HSE06 run on BaSrTiO4 (I4mm), (100) surface, 9.8 Å film finished: ionisation energy = 4.67 eV